DFT results

formula	space group	system	theory	remark	result
cubic trinickel silicide	Pm-3m, no. 221	V_Si–F complex	r2SCAN+rVV10 on rescaled r2SCAN geometries	not checked against measurements; it has a very soft mode at the vacancy, so its vibrations are rough	log10 of the vacancies per host atom needed to trap half of the F (100 °C) -43.2; log10 of the vacancies per host atom needed to trap half of the F (400 °C) -24.9; log10 of the vacancies per host atom needed to trap half of the F (800 °C) -16.4
Ge–Si bond cleavage in GeH(SiH3)F-SiH3 (a cluster model of SiGe) by HF2⁻ in aqueous solution	-	extra explicit waters: 3, etchant: 1 M, mechanism: associative	r2SCAN-D4/SMD//B3LYP-D4	this method missed its lab check; no saddle was found, so a constrained structure stands in for it	Gibbs energy of the second transition state relative to the separated reactants (Ge-Si breaks, 25 °C) 142.7 kJ/mol
one Hf atom on suspended single-layer 1H-MoSe2 containing one Mo vacancy	-	landing site, 80 atoms in the sheet supercell	r2SCAN+rVV10	-	highest filled level relative to the vacuum (on the atom's side) -4.46 eV; lowest empty level relative to the vacuum (on the atom's side) -4.17 eV
product complex (PC) for the ligand exchange TaCl5(g) + AlI3(g) → TaCl4I(g) + AlClI2(g)	-	spin multiplicity 1	ωB97X-D3(BJ)	-	entropy at 298 K and 1 bar relative to the separated reactants -177.4 J/(mol K); Cl-Al distance (additional bond between the two reactants) 2.23 Å; Cl-Al Mayer bond order (additional bond between the two reactants) 0.73; total Hirshfeld charge on the first reactant's atoms 0.10 e